Calculations on a nickel dopant on a hafnium site (NiHf) in hafnon (HfSiO$_{4}$) with HSE yield a distance from the Ni atom to its nearest neighbour, O (charge +2) of 1.79 Å, a displacement of the Ni atom from the lattice site (charge +2) of 0.50 Å, a distance from the Ni atom to its nearest neighbour, O (charge +1) of 1.92 Å, a displacement of the Ni atom from the lattice site (charge +1) of 0.46 Å, a distance from the Ni atom to its nearest neighbour, O (charge -1) of 1.98 Å and a displacement of the Ni atom from the lattice site (charge -1) of 0.21 Å.